Simulation summary

wurtzite cadmium(II) telluride (P6<sub>3</sub>mc) by r²SCAN+rVV10 => mass per unit volume 5.75 g cm⁻³, energy above the convex hull of competing phases -289 meV/atom, atomisation energy per atom 2.41 eV atom⁻¹ [measured: density 5.9 g/cm³ (wurtzite, 300 K); CdTe (zincblende, F-43m): cohesive energy 2.08 eV per atom]
Sr<sub>2</sub>InSb<sub>2</sub>F(211) (P4<sub>2</sub>/mcm) by r²SCAN+rVV10 => surface energy per unit area 0.55 J/m²